First-principles data

Within DFT (r2SCAN), the (010) facet of Rh2KO4 (Pmmn, #59) is found to have a surface formation energy of 0.45 J/m2.
The (110) surface of Mg15ZnO16 (F-43m) was studied in DFT (r2SCAN) (remark: perhaps lowered by a distortion), where its surface formation energy equals 0.48 J/m2.
Within DFT (r2SCAN), the (100) facet of CdNd2Te4 (Fd-3m, #227) is found to have a surface formation energy of 0.35 J/m2.
The (10-12) facet of W4VMnSe12 (P-6, #174) was studied in r²SCAN+rVV10 (remark: may be polar), where its surface formation energy equals 0.96 J/m2.
Within DFT (r2SCAN), the (10-14) facet of SrBaO2 (R-3m, #166) is found to have a surface formation energy of 0.48 J/m2.
The (010) facet of Be8Ge8BiP15 (P1, #1) was studied in DFT (r2SCAN) (remark: may be polar), where its surface formation energy equals 1.11 J/m2.
Within DFT (r2SCAN), the (01-12) facet of Ga4Co (R-3m, #166) (spin polarisation off) is found to have a surface formation energy of 1.06 J/m2.
The (312) facet of CdMg4Te5 (I-4, #82) was studied in r²SCAN+rVV10, where its surface formation energy equals 0.45 J/m2.
Within DFT (r2SCAN), the (321) facet of Zr4As3 (I-43d, #220) is found to have a surface formation energy of 1.51 J/m2.
Within DFT (r2SCAN), the (20-25) facet of CuNi3Mg2 (R-3m, #166) (spin polarisation off) is found to have a surface formation energy of 1.77 J/m2.
Within DFT (r2SCAN), the (11-20) surface of CsCuTe (R-3) (remark: perhaps lowered by a distortion) is found to have a surface formation energy of 0.21 J/m2.
The (21-31) surface of Mg2Ni3Ga (R-3m) (no spin) was studied in DFT (r2SCAN), where its surface formation energy equals 1.74 J/m2.
Within r²SCAN+rVV10, the (01-18) facet of strontium subnitride (R-3m, #166) is found to have a surface formation energy of 0.69 J/m2.
The (001) facet of Al2Pt6Ni (Fmmm, #69) was studied in DFT (r2SCAN), where its surface formation energy equals 2.06 J/m2.
Within r²SCAN+rVV10, the (111) facet of calcium pyrotantalate (Fd-3m, #227) (alternate slab termination) (remark: may be polar) is found to have a surface formation energy of 2.40 J/m2.
Within r²SCAN+rVV10, the (100) facet of alpha-Rh2As is found to have a surface formation energy of 2.09 J/m2.
The (11-23) facet of BiTl3Se3 (R3m, #160) was studied in DFT (r2SCAN), where its surface formation energy equals 0.17 J/m2.
Within DFT (r2SCAN), the (0001) surface of Tc2MnPd3 (P-62m) is found to have a surface formation energy of 1.88 J/m2.
Within DFT (r2SCAN), the (110) facet of cubic perovskite NbBaO3 (Pm-3m, #221) is found to have a surface formation energy of 1.52 J/m2.
Within DFT (r2SCAN), the (010) facet of sulphur dioxide (Aea2, #41) is found to have a surface formation energy of 0.09 J/m2.
The (001) surface of Co5Ga (C2/m) was studied in DFT (r2SCAN), where its surface formation energy equals 2.17 J/m2.
Within DFT (r2SCAN), the (100) facet of Mo7Hf (C2/m, #12) is found to have a surface formation energy of 3.00 J/m2.
The (001) facet of Cu3TmI3Cl3 (C2/m, #12) was studied in DFT (r2SCAN), where its surface formation energy equals 0.02 J/m2.
Within r²SCAN+rVV10, the (10-10) facet of In2AuCsS4 (P-3m1, #164) is found to have a surface formation energy of 0.46 J/m2.
The (001) surface of CuAu-ordered CuAlSe2 (P-4m2) was studied in r²SCAN+rVV10 (remark: may be polar), where its surface formation energy equals 1.43 J/m2.
The (110) facet of Ga2Be6Cd27S35 (P1, #1) was studied in DFT (r2SCAN), where its surface formation energy equals 0.54 J/m2.
Within DFT (r2SCAN), the (001) facet of TiCd14Te16 (P-42m, #111) is found to have a surface formation energy of 0.28 J/m2.
The (310) surface of Ta3P (I-42m) was studied in r²SCAN+rVV10, where its surface formation energy equals 2.91 J/m2.
The (110) surface of LaZr2VO8 (I-42m) was studied in DFT (r2SCAN), where its surface formation energy equals 0.95 J/m2.
Within DFT (r2SCAN), the (100) surface of Gd2B5 (P21/c) is found to have a surface formation energy of 1.95 J/m2.
Within r²SCAN+rVV10, the (110) surface of NaSbSe2 (C2/c) is found to have a surface formation energy of 0.31 J/m2.
Within DFT (r2SCAN), the (301) facet of Nb4O (I4/mmm, #139) is found to have a surface formation energy of 2.15 J/m2.